When a (10-10)-oriented PdHfSi surface (P-62m, #189) (13.2 Å thick layer) is calculated with PBEsol, the surface formation energy is 2.17 J m-2.

When Rb2LiCrI6 (P-3m1) is calculated with PET-OMat-S (machine-learned potential), the mean atomic volume is 40.9 Å3/atom.

We ran PBEsol on Mn3Sc2Ge (P63/mmc, #194) and found that its K_0 is 165 GPa.

We ran PBEsol on NiCoCaSi2 (I-4m2, #119) and found that its E_form is -0.67 eV per atom.